1. orthorhombic ordered Zr1.75Ti0.25Si (space group Amm2, no. 38): DFT (PBEsol) calculated bandgap energy 0.0 eV
2. hexagonal ZnTi6Te2 (space group P-62m, no. 189): r2SCAN meta-GGA calculated bandgap energy 0.0 eV
3. orthorhombic ZrSb (space group Cmcm, no. 63): HSE06 hybrid DFT calculated bandgap energy 0.0 eV
4. rhombohedral Cu7Au6 (space group R-3m, no. 166), (10-11) slab, 12.6 Å thick: HSE06 hybrid DFT calculated bandgap energy 0.0 eV